1. clean Ge(100)-p(2×2) with buckled dimers, C atom (bonded to O and Co; one of 2 alike) of intact adsorbed CoCp(CO)2, at a coverage of 0.78/nm²: r2SCAN ΔSCF on r2SCAN+rVV10 geometries (remark: not checked against measurements; less sure, as electrons probably drifted into a level that the hole pulls down) core-level C 1s binding-energy shift (relative to C bonded to O and Co in gaseous CoCp(CO)2) -0.39 eV, final-state (screening) part of the C 1s shift (relative to C bonded to O and Co in gaseous CoCp(CO)2) -2.11 eV
2. non-crystalline In–Ga–Zn oxide with [In]:[Ga]:[Zn] = 1:1:4, Zn atom (neighbours O at 1.90 and 1.92 Å; H at 1.60 Å; nearest metal Zn at 2.98 Å; 1.6 Å from the defect) at an O vacancy with one H 3.0 Å away (charge -1; as H on metal; the missing O was bonded to 1 In and 2 Zn; the metals nearest to the vacant site are In at 1.5 Å, Zn at 1.7 Å, Zn at 2.6 Å, Ga at 3.1 Å and Zn at 3.1 Å): HSE06 ΔSCF on r2SCAN geometries (remark: not checked against measurements; a learned potential made the glass; metals trap two of the electrons, and in HSE06 such forms are almost never as stable as charge +1; without the cell's charged background, about 0.2 eV higher per unit of positive charge) ΔEB(Zn 2p) with respect to the pristine-film Zn average 0.37 eV
3. bare W(110), surface W atom (bonded to 10 W, and to W of the adsorbate; level with the adsorbate-free surface's top heavy atom) beside the adsorbed product of the step WF5* → WF4* + F* (earlier: WF6 dissociates at its bond to F), coverage 0.88 per nm²: r2SCAN ΔSCF on r2SCAN+rVV10 geometries (remark: its lab check passed, but had no case like this; the product may have lower forms) W 4f7/2 BE (vs. EF, one-point calibration to experiment) 31.05 eV, W 4f7/2 chemical shift referenced to the substrate's own W 4f7/2 line -0.34 eV, W 4f7/2 XPS shift due to initial-state effects, measured from the substrate's own peak -0.34 eV, relaxation contribution to the W 4f7/2 chemical shift with respect to the substrate peak 0.00 eV
4. elementary step SiH3N(CH3)2* → N(CH3)2* + SiH3* over the Si termination of CoSi2(111) in the presence of preadsorbed cobalt (5.4 atoms/nm²), periodic surface cell of 1.12 square nanometres: harmonic transition-state theory on RPBE//rev-vdW-DF2 (remark: may be too fast, as any rise to the separated fragments isn't counted) log10 of the reactive sticking probability at 300 °C -0.8
5. rutile GeO2 (space group P42/mnm), F on O's site next to N on O's site, charge +1, spin 1/2, about C2v symmetry: DD-PBE0 on HSE06 geometries sum of F atomic spin populations 0.00 electrons, sum of Ge atomic spin populations -0.02 electrons, sum of N atomic spin populations 0.90 electrons, sum of O atomic spin populations 0.13 electrons
6. a-Ga-Zn-O (cation ratio Ga:Zn = 1:2), O atom (bonded to 1 Ga and 3 Zn; 2.92 Å from the defect) at an O vacancy holding one H (charge -1; as H on metal; the missing O was bonded to 2 Ga and 1 Zn; nearest metals Zn at 1.8 Å, Ga at 1.9 Å, Ga at 2.1 Å, Zn at 2.7 Å and Ga at 3.4 Å): r2SCAN (remark: not checked against measurements; a learned potential made the glass; metals trap two of the electrons, and in HSE06 such forms are almost never as stable as charge +1; without the cell's charged background, about 0.2 eV higher per unit of positive charge; with the core hole its sign may differ) initial-state oxygen 1s core-electron binding energy minus its mean value in the film without defects 0.19 eV, O 1s binding energy shift in the initial-state approximation, relative to the same atom without the defect -0.26 eV
7. non-crystalline In–Ga–Zn oxide with [In]:[Ga]:[Zn] = 1:3:6, H atom (neighbours In at 1.86 Å (which has 4 O), In at 2.30 Å (5 O); nearest O at 2.61 and 2.75 Å) at an O vacancy holding one H (charge +1; as H on metal; the missing O was bonded to 3 In and 1 Zn; nearest metals In at 2.2 Å, In at 2.5 Å, Zn at 2.5 Å, In at 2.5 Å and In at 3.0 Å): r2SCAN (remark: such values missed their lab check, which had only other elements; a learned potential made the glass) ²H quadrupole coupling constant C_Q 0.037 MHz, electric-field-gradient (EFG) asymmetry η 0.43
8. a-In-Ga-O (cation ratio In:Ga = 1:5), O atom (bonded to 3 Ga; 2.57 Å from the defect) at an O vacancy holding one H (charge -1; as H on metal; the missing O was bonded to 3 Ga; nearest metals Ga at 2.0 Å, Ga at 2.2 Å, Ga at 2.2 Å, Ga at 3.4 Å and In at 3.5 Å): HSE06 on r2SCAN geometries (remark: such values missed their lab check; a learned potential made the glass; it may ionize in a larger cell; metals trap two of the electrons, and in HSE06 such forms are almost never as stable as charge +1) C_Q(¹⁷O) 6.38 MHz